First-principles data

At the DFT-PBEsol level, Pt₄Cr [I4/m, No. 87] (remark: not the ground state) shows a total magnetic moment per atom of 0.22 μ_B/atom.

According to DFT (r2SCAN), CoCdF₅ [Immm, No. 71] (applied [010]–[001] shear of +3.6%) (remark: doubtful: two programs disagree under PBEsol) has a total magnetic moment per atom of 0.57 μ_B/atom.